DFT results

cyclo[C(CH2CH3)CH2CH2CH2CHCH]_ads → cyclo[C(CH2CH3)CH2CH2CHCHCH]_ads + H_ads at the molybdenum (321) surface
functional: harmonic transition-state theory on r2SCAN+rVV10//rev-vdW-DF2
remark: the same calculation in rev-vdW-DF2 missed its lab check on barriers
base-10 logarithm of the forward reaction rate constant in s⁻¹ at 200 °C: 7.8
base-10 logarithm of the forward reaction rate constant in s⁻¹ at 300 °C: 8.7
base-10 logarithm of the forward reaction rate constant in s⁻¹ at 400 °C: 9.3
log10 of the reverse rate constant in s⁻¹ at 300 °C, per site at unit coverages: 2.7

reaction PhEt* → cyclo[C(CHCH3)CHCHCHCHCH]* + H* on Ru(10-11), PhEt: ethylbenzene
functional: harmonic transition-state theory on RPBE//rev-vdW-DF2
base-10 logarithm of the forward reaction rate constant in s⁻¹ at 200 °C: 11.6
base-10 logarithm of the forward reaction rate constant in s⁻¹ at 300 °C: 11.8
base-10 logarithm of the forward reaction rate constant in s⁻¹ at 400 °C: 12.0
log10 of the reverse rate constant in s⁻¹ at 300 °C, per site at unit coverages: 6.7
log10 of the reactive sticking coefficient at 300 °C: -1.4